Simulation summary

Calculations on a sheet of Ge₄P₂BrCl (+6% uniaxial strain in its plane, at right angles to a shortest lattice vector, other dimensions held) with DFT (PBEsol) (remark: doubtful) yield a harmonic mean of the directional hole effective masses of 0.399 mₑ.
Calculations on Ge₃SiO₈ in P2/m with DFT-LDA yield a harmonic mean of the directional hole effective masses of 1.251 mₑ.